DFT results

DFT-r2SCAN run on an O vacancy near the interface of amorphous Al2O3 on amorphous In3GaZn2O8, 0.6 Å into the amorphous In3GaZn2O8 from interface 2, total charge 0, reaction: the O vacancy + H2 → 2 H on its cations (remark: one path at one site in one model; not checked against measurements) finished: energy of the initial state relative to the neutral site alone and H2 in the gas = 0.53 eV
HISS run on intact Hf–O bond near the amorphous HfO₂/amorphous InGaZnO₄ interface, 1.5 Å into the amorphous HfO2 from interface 2, total charge 0, reaction: Hf-O + H2 → Hf-H + H-O (remark: one path at one site in one model; an end point may not be fully relaxed; not checked against measurements) finished: energy of the initial state relative to the neutral site alone and H2 in the gas = 1.47 eV, energy of the transition state relative to the neutral site alone and H2 in the gas = 2.19 eV, energy of the final state relative to the neutral site alone and H2 in the gas = 1.85 eV